Simulation summary

## reduced-density amorphous InGaZnO4 (ρ = 4.75 g cm⁻³), O atom (bonded to 2 In and 1 Ga; 2.99 Å from the defect) at an O vacancy (charge +2; the missing O was bonded to 1 In, 1 Ga and 1 Zn; nearest metals In at 2.4 Å, Zn at 2.5 Å, Ga at 3.0 Å, Ga at 3.4 Å and Zn at 3.8 Å)
HSE06 on r2SCAN geometries results
remark: such values missed their lab check; a learned potential made the glass; includes a lasting rearrangement of the glass
nuclear quadrupole coupling constant C_Q of ¹⁷O: 5.17 MHz